Simulation summary

Task: estimate the r²SCAN with semicore states result for an O atom (bonded to 2 In, 1 Ga and 1 Zn at 1.81 to 2.42 Å) in InGaZnO4 (amorphous, low density, 5.53 g/cm³) (undefected host, quenched structure no. 5) (remark: such values missed their lab check; a learned potential made the glass).
Answer: ¹⁷O QCC (C_Q) 2.33 MHz